Calculated properties

According to HSE06, Mg2In2Se5 (C2, No. 5) has a calculated Eg of 2.34 eV.

At the HSE06 level, NaAl(CO3)2 (C2/c, No. 15) shows a calculated Eg of 7.02 eV.

At the r2SCAN level, CsLiCrO4 (I-4, No. 82) shows a calculated Eg of 3.45 eV.

At the r2SCAN level, FeAu(CN)3 (P-1, No. 2) shows a calculated Eg of 1.44 eV.